First-principles data

Compound & Space group & Theory & Density [g/cm3] & Formation energy with respect to competing phases [meV per atom] & Atomisation energy per atom [eV atom⁻¹] & Density of states at the Fermi level [per eV per atom] \\
\hline
Sc$_3$B$_5$Sb & Cmcm & r2SCAN & 4.50 & 94 & 5.85 & 0.32 \\